Calculated properties

Crystal & Symmetry & Case & Method & Remark & Result \\
\hline
Ca6GaGeN2 & Fm-3m & - & DFT (PBEsol) & - & modulus of rigidity (G) 45 GPa; Young's modulus 107 GPa \\
LiMnCoGe(110) & F-43m & - & DFT (r2SCAN) & - & vacuum work function 3.4 eV \\
Fe4AlGeSi4 & P4/mmm & double counting: fixed, bands: r2scan, kelvin: 600 & r2SCAN+DMFT at 600 K with a fixed double counting & - & percentage of magnetic-ion-derived states at the poorer edge of the DMFT gap Eg, reported as 0 if Eg is zero or set by a wide band 0.00 % \\
CdSn2As2 & I41/amd & (116) surface & r2SCAN+rVV10 & - & surface energy 0.5 J/m² \\
SmScFe2Si2 & P4/nmm & - & DFT (r2SCAN) & - & compression modulus 90 GPa \\
Co3AsP & P1 & - & r2SCAN+rVV10 & - & E_f -0.2 eV atom⁻¹ \\
Sr3Zn2O5 & Ccce & - & DFT (r2SCAN) & - & net magnetic moment μ 0.0 μ_B/atom \\
BaSi2As2 & P42mc & - & G0W0 with the Wannier-Mott model (from r2SCAN) & with the binding by the Wannier-Mott model & G0W0-BSE energy of the first direct exciton 1.12 eV \\
TiRu2O7 & P21212 & - & r2SCAN+rVV10 & - & E_f -1.8 eV atom⁻¹ \\
NiCoMnMo4B7N7Se2S6Cl6 & P3 & - & r2SCAN+rVV10 & - & cell volume per atom 16 A^3/atom \\
TlBaF5 & Pnma & - & r2SCAN+rVV10 & - & compression modulus 62 GPa \\
La5PbSi2O & I4/mcm & - & DFT (r2SCAN) & - & net magnetic moment μ 0.0 μ_B/atom \\